DFT results

formula	method	remark	result
I-42d MgGeP2(100) on Fm-3m BaTe(100)	r²SCAN+rVV10 with HSE06 band edges	-	valence band offset of MgGeP2 with respect to BaTe 0.70 eV; conduction band offset of MgGeP2 with respect to BaTe 0.75 eV
CuAlS2(103) [I-42d] with a CuBSe2(103) [I-42d] overlayer	r²SCAN+rVV10	not checked against measurements	valence band offset of CuBSe2 with respect to CuAlS2 0.66 eV; conduction band offset of CuBSe2 with respect to CuAlS2 0.07 eV
AlInAs2(100) [P-4m2] [zincblende (110)] with an AlGaAs2(100) [P-4m2] [zincblende (110)] overlayer	r²SCAN+rVV10	not checked against measurements	valence band offset of AlGaAs2 with respect to AlInAs2 -0.14 eV; conduction band offset of AlGaAs2 with respect to AlInAs2 0.10 eV
P-3m1 SrMg2N2(0001) on P-1 In4Sn3O12(01-1)	r²SCAN+rVV10 with HSE06 band edges	-	valence band offset of SrMg2N2 with respect to In4Sn3O12 2.39 eV; conduction band offset of SrMg2N2 with respect to In4Sn3O12 2.55 eV
P21/c Ca3WO6(001) on Fm-3m Li2Se(110)	r²SCAN+rVV10 with HSE06 band edges	-	valence band offset of Ca3WO6 with respect to Li2Se -2.45 eV; conduction band offset of Ca3WO6 with respect to Li2Se -1.51 eV
Fm-3m MnS(100) on R3m InSe(0001)	r²SCAN+rVV10 with HSE06 band edges	-	valence band offset of MnS with respect to InSe 0.45 eV; conduction band offset of MnS with respect to InSe 2.15 eV
AgInS2(103) [I-42d] with an AgAlS2(103) [I-42d] overlayer	r²SCAN+rVV10	not checked against measurements	valence band offset of AgAlS2 with respect to AgInS2 -0.35 eV; conduction band offset of AgAlS2 with respect to AgInS2 1.38 eV
CdSnAs2(110) [I-42d] with a GaSb(110) [F-43m] overlayer	DFT-HSE06	not checked against measurements	valence band offset of GaSb with respect to CdSnAs2 0.53 eV; conduction band offset of GaSb with respect to CdSnAs2 0.99 eV